Calculated properties

scandium(III) nitride in #225 (stretched along [100], otherwise unconstrained) was studied in r2SCAN meta-GGA (remark: past the first instability in r2SCAN), where its volume change (at 5% tensile strain) equals 3.0 %, its volume change (at 7.5% tensile strain) equals 4.6 %, its volume change (at 10% tensile strain) equals 6.3 %, its volume change (at 12.5% tensile strain) equals 8.0 %, its volume change (at 15% tensile strain) equals 9.8 % and its volume change (at 17.5% tensile strain) equals 11.6 %.